First-principles data

Q: What does transition-state theory on r2SCAN+rVV10 give for the reaction Ru(C6H6)(chd·H)* + H2 → RuH(C6H6)(chd·H)* + H* (with that H on an atom that held the fragment, and then RuC12H16 leaves to the gas) on amorphous SiO2 with 4.1 OH per nm², carrying the product of O-H* + Ru(C6H6)(chd) → O-Ru(C6H6)(chd·H)* (1.45 nm² cell, gas at 10 Pa) (remark: not checked against measurements; a lower path may exist; an upper limit; one patch of a glass that a learned potential made; the precursor's own reaction is doubtful; the reference surface relaxed to a lower form; the slab has a lower form; with estimated vibrations)?
A: The log10 of the net rate per site in s⁻¹, ignoring competing reactions (150 °C) is -5.6, the log10 of the net rate per site in s⁻¹, ignoring competing reactions (250 °C) is -3.7, the log10 of the net rate per site in s⁻¹, ignoring competing reactions (350 °C) is -2.5 and the log10 of the net rate per site in s⁻¹, ignoring competing reactions (450 °C) is -1.6.